Q: What does r²SCAN give for La2Ir5Ga4 (Fmmm)?
A: The interband ε2 (0.5 eV) is 87, the interband ε2 (0.75 eV) is 69, the interband ε2 (1 eV) is 39, the interband ε2 (1.25 eV) is 28, the interband ε2 (1.5 eV) is 19 and the interband ε2 (2 eV) is 13.

Task: estimate the r²SCAN result for NbPdGa2 (P4/mmm).
Answer: interband ε2 (3 eV) 15 and interband ε2 (5 eV) 11

Q: What does r²SCAN give for tetragonal Pd<sub>12</sub>NbSc<sub>3</sub> (P4/mmm)?
A: The interband ε2 (0.5 eV) is 23, the interband ε2 (0.75 eV) is 14, the interband ε2 (1 eV) is 13, the interband ε2 (1.25 eV) is 18, the interband ε2 (1.5 eV) is 30 and the interband ε2 (2 eV) is 30.

Q: What does r²SCAN give for hexagonal InRhSm (P-62m)?
A: The interband ε2 (3 eV) is 13 and the interband ε2 (5 eV) is 6.7.

Task: estimate the r²SCAN result for orthorhombic RhPt<sub>2</sub>Si (Fmmm).
Answer: interband ε2 (0.5 eV) 31, interband ε2 (0.75 eV) 40, interband ε2 (1 eV) 46, interband ε2 (1.25 eV) 42, interband ε2 (1.5 eV) 38 and interband ε2 (2 eV) 28

Q: What does r²SCAN give for monoclinic Ag<sub>5</sub>Mg (C2/m)?
A: The interband ε2 (0.5 eV) is 51, the interband ε2 (0.75 eV) is 16, the interband ε2 (1 eV) is 6.3, the interband ε2 (1.25 eV) is 3.3, the interband ε2 (1.5 eV) is 2.2 and the interband ε2 (2 eV) is 1.2.

Task: estimate the r²SCAN result for YCuP2 (P4/nmm).
Answer: interband ε2 (3 eV) 12 and interband ε2 (5 eV) 7.9

Task: estimate the r²SCAN result for orthorhombic ordered Hf<sub>0.5</sub>Ti<sub>0.5</sub>Pt (Amm2).
Answer: interband ε2 (0.5 eV) 61, interband ε2 (0.75 eV) 55, interband ε2 (1 eV) 43, interband ε2 (1.25 eV) 33, interband ε2 (1.5 eV) 27 and interband ε2 (2 eV) 21